First-principles data

rev-vdW-DF2 predicts that the elementary step SiCl₂N(CH₃)₂* + * → SiClN(CH₃)₂* + Cl* on Mo₅Si₃(110) with Si termination has a transition-state Si–Cl bond length for the bond being broken of 2.65 Å, a rigid-slab imaginary frequency at the first-order saddle point, given as a positive number of 117 1/cm, a total net Bader charge of the adsorbed species in the TS geometry of -0.50 e and a zero-point vibrational energy correction to the forward reaction barrier of -0.03 eV.
rev-vdW-DF2 gives SiHCl₃(ads) → SiHCl₂(ads) + Cl(ads) on Si-terminated CoSi₂(111) at a Cp precoverage of 4.0 nm⁻² (1.49 nm² surface supercell) (remark: the layer has a lower arrangement that the search missed; the barrier may be too low, as DFT didn't follow the whole path) a transition-state Si–Cl bond length for the bond being broken of 3.28 Å, a rigid-slab imaginary frequency at the first-order saddle point, given as a positive number of 21 1/cm, a total net Bader charge of the adsorbed species in the TS geometry of -0.90 e and a zero-point vibrational energy correction to the forward reaction barrier of -0.07 eV.
rev-vdW-DF2 predicts that dissociation of adsorbed SiCl₄ into adsorbed SiCl₃ and adsorbed Cl on Ni-terminated δ-Ni₂Si(100), axes ordered b < a < c, at a PF₃ precoverage of 2.9 nm⁻² (1.05 nm² surface supercell) (remark: the layer rearranges into a higher form than its reference, and a lower one may exist; the saddle is mainly another motion than the bond's breaking) has a transition-state Si–Cl bond length for the bond being broken of 2.09 Å, a rigid-slab imaginary frequency at the first-order saddle point, given as a positive number of 72 1/cm, a total net Bader charge of the adsorbed species in the TS geometry of -0.07 e and a zero-point vibrational energy correction to the forward reaction barrier of -0.02 eV.